Computed values

a (112̄0)-oriented anti-NiAs-type NbN surface (t_film = 8.9 Å) was studied in optB86b-vdW (remark: doubtful: it includes the strain energy of another functional's geometry), where its surface energy equals 3.01 J/m². a (112̄0)-oriented ordered ZnS₀.₅Te₀.₅ surface (R3m) (t_film = 8.1 Å) was studied in GGA-PBEsol, where its surface energy equals 0.27 J/m². a (010)-oriented HfSnO₄ surface (Cmmm) (t_film = 13.8 Å) was studied in GGA-PBE, where its surface energy equals 1.04 J/m². a (110)-oriented 3C-AlN surface (t_film = 6.2 Å) was studied in RPBE (remark: doubtful: it includes the strain energy of another functional's geometry), where its surface energy equals 2.31 J/m². Within PET-OMAD-S (machine-learned potential), a (001)-oriented SnZnSi₂O₆ surface (C2/c) (t_film = 7.7 Å) is found to have a surface energy of 0.78 J/m². Within GGA-PBE, a (001)-oriented γ-TaNO surface (t_film = 19.3 Å) is found to have a surface energy of 1.06 J/m². The (100) surface of Co2HfSi2 (I4/mmm) (9.3 Å film) was studied in PET-MAD-S 1.6 (machine-learned potential), where its surface energy equals 2.87 J/m². The (001) surface of IrCo (C2/m) (17.3 Å film) was studied in MACE-MPA-0 (machine-learned potential), where its surface energy equals 2.75 J/m². Within GGA-PBEsol, a (001)-oriented LuGaO₃ surface (C2/m) (t_film = 11.9 Å) is found to have a surface energy of 1.62 J/m². a (100)-oriented FeB-type TiSi surface (t_film = 9.7 Å) was studied in vdW-DF-C09 (remark: doubtful: it includes the strain energy of another functional's geometry), where its surface energy equals 2.86 J/m². a (001)-oriented MoO₂ surface (Fd3̄m) (t_film = 4.1 Å) was studied in GGA-PBEsol, where its surface energy equals 0.42 J/m². a (110)-oriented NbAs surface (I4₁md) (t_film = 4.9 Å) was studied in GGA-PBE (remark: doubtful: it includes the strain energy of another functional's geometry), where its surface energy equals 1.44 J/m². The (101) surface of NiIn2 (I4/mcm) (4.2 Å film) was studied in r²SCAN (remark: doubtful: it includes the strain energy of another functional's geometry), where its surface energy equals 0.82 J/m². Within PBE+D3(BJ), a (100)-oriented Rb₂S₃ surface (Cmc2₁) (t_film = 7.4 Å) (remark: doubtful: it includes the strain energy of another functional's geometry) is found to have a surface energy of 0.34 J/m². a (112̄0)-oriented ordered Zr₀.₅Ti₀.₅N surface (R3̄m) (t_film = 9.4 Å) was studied in PET-OMAD-S (machine-learned potential), where its surface energy equals 2.81 J/m². Within PET-OMat-S (machine-learned potential), a (110)-oriented VCoSi surface (F4̄3m) (t_film = 5.7 Å) is found to have a surface energy of 2.50 J/m².